With MS0, we obtain for a neutral interstitial F atom in molybdenum trioxide in Pnna (32-atom supercell) (remark: doubtful) a net spin moment of the cell of 0.334 μB and a largest spin moment on one atom of 0.048 μB. With r2SCAN meta-GGA, we obtain for a neutral native N interstitial in AlGaIn4N6 in P3 (36-atom supercell) a net spin moment of the cell of 1.074 μB and a largest spin moment on one atom of 0.298 μB. Calculations on As substituting for S in BaAgSF in P4/nmm (1 in 8) with DFT-LDA (remark: doubtful) yield a net spin moment of the cell of 0.312 μB and a largest spin moment on one atom of 0.111 μB. Calculations on a neutral Te vacancy (site 6 of 8) in WMo2VTe8 in P3m1 (36-atom cell) with GAM yield a net spin moment of the cell of 5.001 μB and a largest spin moment on one atom of 1.883 μB. With HSE06 hybrid DFT, we obtain for a Si dopant on a C site (site 3 of 3) in Cr2Ti4C3N3 in P3m1 (1 in every 12 substituted) a net spin moment of the cell of 15.15 μB and a largest spin moment on one atom of 2.623 μB. With optPBE-vdW, we obtain for a P dopant on a S site in Al2SSe2 in I41md (1 in every 6 substituted) a net spin moment of the cell of 1 μB and a largest spin moment on one atom of 0.338 μB. With r2SCAN+D4, we obtain for Ga3In12Si2N13 in C2 (far configuration) a net spin moment of the cell of 2 μB, a largest spin moment on one atom of 0.246 μB and an interaction energy of the pair (negative for attraction) of -0.603 eV. Calculations on Zn substituting for Al in GaAl2P2Sb in I-4m2 (1 in 10) with r2SCAN meta-GGA (remark: doubtful) yield a net spin moment of the cell of 0.481 μB and a largest spin moment on one atom of 0.069 μB. With MGGAC, we obtain for Ti substituting for Sc in ScInGaN3 in P-3m1 (1 in 8) a net spin moment of the cell of 1.017 μB and a largest spin moment on one atom of 0.666 μB. Calculations on a vanadium dopant on a Te site (3-fold site) in digallium pentatelluride in I4/m (1 in every 20 substituted) with r2SCAN meta-GGA (remark: doubtful: the cell isn't fully relaxed) yield a net spin moment of the cell of 3 μB and a largest spin moment on one atom of 2.478 μB. Calculations on a neutral missing Cs atom (next to 6 F) in Cs4HF3 in Pm-3m (32-atom supercell) with r2SCAN meta-GGA (remark: doubtful) yield a net spin moment of the cell of 1 μB and a largest spin moment on one atom of 0.232 μB. With DFT-LDA, we obtain for a Se dopant on a Bi site in hexagonal potassium bismuthide in P63/mmc (1 in every 6 substituted) (remark: doubtful) a net spin moment of the cell of 0.003 μB and a largest spin moment on one atom of 0.000 μB. Calculations on a Ti dopant on a Mg site in wurtzite magnesium telluride (1 in every 24 substituted) with r2SCAN meta-GGA yield a net spin moment of the cell of 2 μB and a largest spin moment on one atom of 1.713 μB. With r2SCAN+D3(BJ), we obtain for a Zr dopant on a Sn site in TiSn2O4 in P42/mbc (1 in every 8 substituted) a net spin moment of the cell of 2 μB and a largest spin moment on one atom of 0.374 μB. Calculations on a neutral missing P atom in Y3PO3 in P-1 (28-atom supercell) with HSE06 hybrid DFT (remark: doubtful) yield a net spin moment of the cell of 0.500 μB and a largest spin moment on one atom of 0.026 μB. Calculations on an Au dopant on a Hg site in RhHgF6 in R-3 (1 in every 4 substituted) with PBE0 yield a net spin moment of the cell of 5 μB and a largest spin moment on one atom of 0.900 μB. With r2SCAN meta-GGA, we obtain for As substituting for Pt (site 2 of 2) in D022 VPt3 in I4/mmm (1 in 24) (remark: doubtful) a net spin moment of the cell of 10.68 μB. With DFT (PBEsol), we obtain for an As dopant on a S site in Cd3SSe2 in Cc (1 in every 6 substituted) (remark: doubtful: the moment doesn't fit the electron count, so bands are partly filled on this k-mesh) a net spin moment of the cell of 0.528 μB and a largest spin moment on one atom of 0.128 μB. With HSE06 hybrid DFT, we obtain for a neutral Rh-on-Mn antisite in Rh3Mn2Mg in P4/mmm (24-atom supercell) (remark: doubtful) a net spin moment of the cell of 34.28 μB. Calculations on a Ti dopant on an Al site in A15 AlV3 (1 in every 8 substituted) with HSE06 hybrid DFT (remark: doubtful) yield a net spin moment of the cell of 15.23 μB. Calculations on Ag2BC11F10 in Cm (middle one of the dopant pairs) with r2SCAN+D4 yield a net spin moment of the cell of 0.000 μB and a largest spin moment on one atom of 0.204 μB. With DFT-LDA, we obtain for a neutral Mn-on-Sb antisite in Mn2CoSb in F-43m (32-atom cell) (remark: doubtful) a net spin moment of the cell of 33.99 μB. Calculations on a neutral missing F atom (4-fold site) in RbCsTeF6 in P3 (27-atom supercell) with r2SCAN meta-GGA yield a net spin moment of the cell of 1 μB and a largest spin moment on one atom of 0.233 μB. Calculations on a Ge dopant on an Al site (site 2 of 4) in ordered AlTe0.5Se0.5 in P3m1 (1 in every 16 substituted) with mTASK (remark: doubtful: the moment doesn't fit the electron count, so bands are partly filled on this k-mesh) yield a net spin moment of the cell of 0.786 μB and a largest spin moment on one atom of 0.195 μB.